Calculated properties

At the MACE-MPA-0 (machine-learned potential) level, TlGaSeTe (Fmmm, orthorhombic) shows an enthalpy of formation of -0.5 eV atom⁻¹.